Computed values

compound	system	functional	remark	result
non-crystalline Ga₂O₃	Ga atom (bonded to 6 O at 1.91 to 2.30 Å), sample 7, generated by quenching, no defect introduced	r2SCAN with semicore states	such values missed their lab check; a learned potential made the glass; the sign means little, as η is near 1	quadrupole coupling C_Q of ⁷¹Ga 12.7 MHz
amorphous InGaZnO_x (In/Ga/Zn molar ratio 1/2/1)	Ga atom (bonded to 4 O at 1.82 to 1.92 Å) (the lower in coupling of 2 such), sample 6, generated by quenching, no defect introduced	LAK on r2SCAN geometries	such values missed their lab check; a learned potential made the glass; the sign means little, as η is near 1	quadrupole coupling C_Q of ⁷¹Ga 11.6 MHz
amorphous In-Ga-Zn oxide (In:Ga:Zn = 2:3:1)	Ga atom (bonded to 5 O; to 6 O without the defect; 2.52 Å from the defect) at an O vacancy holding two H (charge 0; as two H on metals; the missing O was bonded to 1 In and 2 Ga; nearest metals Ga at 2.0 Å, In at 2.1 Å, Ga at 2.5 Å, In at 3.0 Å and Ga at 3.4 Å)	HSE06 on r2SCAN geometries	such values missed their lab check; a learned potential made the glass	quadrupole coupling C_Q of ⁷¹Ga 20.1 MHz
amorphous InGaZnO_x (In/Ga/Zn molar ratio 1/3/6)	Ga atom (bonded to 5 O; to 4 O without the defect; 3.28 Å from the defect) at an O vacancy (charge 0; the missing O was bonded to 1 Ga and 3 Zn; nearest metals Zn at 1.7 Å, Zn at 1.7 Å, Zn at 1.9 Å, Ga at 2.1 Å and Ga at 3.3 Å)	HSE06 on r2SCAN geometries	such values missed their lab check; a learned potential made the glass	quadrupole coupling C_Q of ⁷¹Ga -28.2 MHz
non-crystalline In-Ga oxide of metal composition In:Ga = 1:1	Ga atom (neighbours O at 1.82, 1.83 and 1.84 Å; H at 1.64 Å; nearest metal In at 2.97 Å; 1.64 Å from the defect) at an O vacancy holding one H (charge -1; as H on metal; the missing O was bonded to 1 In and 3 Ga; nearest metals In at 1.5 Å, Ga at 1.7 Å, Ga at 2.1 Å, Ga at 2.7 Å and Ga at 3.0 Å)	HSE06 on r2SCAN geometries	such values missed their lab check; a learned potential made the glass; metals trap two of the electrons, and in HSE06 such forms are almost never as stable as charge +1; includes a lasting rearrangement of the glass	quadrupole coupling C_Q of ⁷¹Ga 30.9 MHz; field-gradient asymmetry η 0.39
non-crystalline In-Ga oxide of metal composition In:Ga = 1:2	Ga atom (neighbours O at 1.82, 1.88, 1.91 and 1.92 Å; nearest metal Ga at 2.99 Å; 2.25 Å from the defect) at an O vacancy (charge +2; the missing O was bonded to 3 Ga; nearest metals Ga at 2.0 Å, Ga at 2.1 Å, Ga at 2.2 Å, In at 3.2 Å and Ga at 3.7 Å)	LAK on r2SCAN geometries	such values missed their lab check; a learned potential made the glass; includes a lasting rearrangement of the glass	quadrupole coupling C_Q of ⁷¹Ga 33.4 MHz; field-gradient asymmetry η 0.56
amorphous InGaZnO_x (In/Ga/Zn molar ratio 1/3/2)	Ga atom (bonded to 4 O; 1.90 Å from the defect) at an O vacancy (charge +2; the missing O was bonded to 2 Ga and 1 Zn; nearest metals Ga at 1.9 Å, Zn at 2.6 Å, Ga at 2.6 Å, Ga at 3.3 Å and Zn at 3.4 Å)	r2SCAN meta-GGA	such values missed their lab check; a learned potential made the glass	quadrupole coupling C_Q of ⁷¹Ga 17.5 MHz; field-gradient asymmetry η 0.84
amorphous In-Ga-Zn oxide (In:Ga:Zn = 2:1:1)	Ga atom (bonded to 4 O; 3.73 Å from the defect) at an O vacancy holding one H (charge -1; as H on metal; the missing O was bonded to 1 In, 1 Ga and 1 Zn; nearest metals Ga at 1.5 Å, In at 1.8 Å, Zn at 2.1 Å, In at 3.6 Å and In at 3.6 Å)	HSE06 on r2SCAN geometries	such values missed their lab check; a learned potential made the glass; it may ionize in a larger cell; metals trap two of the electrons, and in HSE06 such forms are almost never as stable as charge +1	quadrupole coupling C_Q of ⁷¹Ga -16.9 MHz
non-crystalline In-Ga oxide of metal composition In:Ga = 3:1	Ga atom (bonded to 6 O; 2.43 Å from the defect) at interstitial H (charge +1; as a hydroxyl; nearest metals Ga at 2.4 Å, In at 2.6 Å, In at 2.7 Å, In at 2.8 Å and In at 3.1 Å)	r2SCAN meta-GGA	such values missed their lab check; a learned potential made the glass	quadrupole coupling C_Q of ⁷¹Ga 13.0 MHz; field-gradient asymmetry η 0.09
amorphous InGaZnO_x (In/Ga/Zn molar ratio 2/1/3)	Ga atom (bonded to 4 O; 3.82 Å from the defect) at an O vacancy (charge 0; the missing O was bonded to 3 In and 1 Zn; nearest metals Zn at 1.9 Å, In at 1.9 Å, In at 2.1 Å, In at 2.3 Å and Ga at 3.3 Å)	HSE06 on r2SCAN geometries	such values missed their lab check; a learned potential made the glass	quadrupole coupling C_Q of ⁷¹Ga -13.8 MHz
amorphous InGaZnO_x (In/Ga/Zn molar ratio 5/1/6)	Ga atom (neighbours O at 1.83, 1.86 and 1.88 Å; H at 1.57 Å; nearest metal In at 3.05 Å; 1.57 Å from the defect) at an O vacancy with one H 3.2 Å away (charge -1; as H on metal; the missing O was bonded to 1 In, 1 Ga and 1 Zn; the metals nearest to the vacant site are In at 1.7 Å, In at 2.0 Å, In at 2.3 Å, Zn at 2.3 Å and Zn at 3.7 Å)	HSE06 on r2SCAN geometries	such values missed their lab check; a learned potential made the glass; the structure isn't a minimum in HSE06; metals trap two of the electrons, and in HSE06 such forms are almost never as stable as charge +1	quadrupole coupling C_Q of ⁷¹Ga -17.9 MHz; field-gradient asymmetry η 0.53
amorphous Ga-Zn oxide (Ga:Zn = 5:1)	Ga atom (bonded to 4 O at 1.80 to 1.89 Å) (the lower in coupling of 2 such), defect-free, quenched sample 4	r2SCAN with semicore states	such values missed their lab check; a learned potential made the glass	quadrupole coupling C_Q of ⁷¹Ga 14.9 MHz
non-crystalline Ga-Zn oxide of metal composition Ga:Zn = 1:2	Ga atom (bonded to 4 O; 3.42 Å from the defect) at interstitial H (charge -1; as H on metal; nearest metals Zn at 1.6 Å, Zn at 1.8 Å, Ga at 3.2 Å, Ga at 3.4 Å and Zn at 3.5 Å)	LAK on r2SCAN geometries	such values missed their lab check; a learned potential made the glass; usually not the lowest form at this charge; includes a lasting rearrangement of the glass	quadrupole coupling C_Q of ⁷¹Ga 9.3 MHz
non-crystalline In-Ga oxide of metal composition In:Ga = 1:5	Ga atom (bonded to 4 O; 3.71 Å from the defect) at an O vacancy (charge +2; the missing O was bonded to 1 In and 2 Ga; nearest metals Ga at 2.2 Å, Ga at 2.4 Å, Ga at 2.8 Å, Ga at 2.8 Å and In at 2.9 Å)	HSE06 on r2SCAN geometries	such values missed their lab check; a learned potential made the glass	quadrupole coupling C_Q of ⁷¹Ga 15.7 MHz
amorphous InGaZnO_x (In/Ga/Zn molar ratio 1/4/1)	Ga atom (bonded to 5 O at 1.81 to 2.07 Å), sample 7, generated by quenching, no defect introduced	LAK on r2SCAN geometries	such values missed their lab check; a learned potential made the glass	quadrupole coupling C_Q of ⁷¹Ga -23.9 MHz
amorphous InGaZnO_x (In/Ga/Zn molar ratio 1/1/4)	Ga atom (bonded to 4 O at 1.84 to 1.87 Å), sample 5, generated by quenching, no defect introduced	LAK on r2SCAN geometries	such values missed their lab check; a learned potential made the glass; the sign means little, as η is near 1	quadrupole coupling C_Q of ⁷¹Ga 4.6 MHz
non-crystalline Ga-Zn oxide of metal composition Ga:Zn = 2:1	Ga atom (bonded to 4 O at 1.80 to 1.91 Å), sample 6, generated by quenching, no defect introduced	r2SCAN with semicore states	such values missed their lab check; a learned potential made the glass	quadrupole coupling C_Q of ⁷¹Ga 20.2 MHz
amorphous InGaZnO_x (In/Ga/Zn molar ratio 1/1/2)	Ga atom (bonded to 4 O; 3.81 Å from the defect) at interstitial H (charge +1; as a hydroxyl; nearest metals In at 2.7 Å, In at 2.8 Å, Zn at 2.9 Å, Zn at 2.9 Å and Ga at 3.1 Å)	LAK on r2SCAN geometries	such values missed their lab check; a learned potential made the glass	quadrupole coupling C_Q of ⁷¹Ga 8.7 MHz
amorphous InGaZnO_x (In/Ga/Zn molar ratio 3/2/1)	Ga atom (neighbours O at 1.84, 1.90, 1.93 and 1.95 Å; H at 1.69 Å; nearest metal Zn at 2.93 Å; 1.69 Å from the defect) at an O vacancy with one H 6.8 Å away (charge +1; as H on metal; the missing O was bonded to 2 In, 1 Ga and 1 Zn; the metals nearest to the vacant site are Zn at 1.9 Å, In at 1.9 Å, Ga at 2.3 Å, In at 2.5 Å and In at 3.4 Å)	LAK on r2SCAN geometries	such values missed their lab check; a learned potential made the glass; includes a lasting rearrangement of the glass	quadrupole coupling C_Q of ⁷¹Ga -12.2 MHz; field-gradient asymmetry η 0.70
amorphous In-Ga-Zn oxide (In:Ga:Zn = 2:1:2)	Ga atom (bonded to 5 O; 3.85 Å from the defect) at an O vacancy (charge +2; the missing O was bonded to 2 In and 1 Zn; nearest metals In at 2.3 Å, Zn at 2.6 Å, Zn at 2.8 Å, In at 2.9 Å and Zn at 3.2 Å)	LAK on r2SCAN geometries	such values missed their lab check; a learned potential made the glass	quadrupole coupling C_Q of ⁷¹Ga -18.7 MHz
amorphous In-Ga oxide (In:Ga = 2:1)	Ga atom (bonded to 5 O; 3.95 Å from the defect) at an O vacancy holding one H (charge +1; as H on metal; the missing O was bonded to 4 In; nearest metals In at 2.2 Å, In at 2.2 Å, In at 2.4 Å, In at 2.6 Å and In at 3.6 Å)	HSE06 on r2SCAN geometries	such values missed their lab check; a learned potential made the glass	quadrupole coupling C_Q of ⁷¹Ga -29.0 MHz